DFT results

[PBEsol ΔSCF on r2SCAN+rVV10 geometries] hydroxylated m-HfO2(-111) with terminal and bridging OH coverages of 2.3 and 2.3 nm⁻², surface Hf atom (bonded to 6 O, and to N of the adsorbate; 1.5 Å below the adsorbate-free surface's top heavy atom) beside the adsorbed product of the step O-H* + O-Hf(C5H5)(NMe2)2* → (O)2Hf(C5H5)(NMe2)* + HNMe2 (earlier: HfCp(NMe2)3 binds at O-H and loses NMe2 as HNMe2), coverage 0.76 per nm² (remark: its lab check passed, but had no case like this; its calibration, in a metal, may not carry over; the product may have lower forms; less sure for a transition metal in a compound): Hf 4f7/2 binding energy (referenced to the vacuum level of the adsorbate-free surface, calibrated to one measured line) = 20.91 eV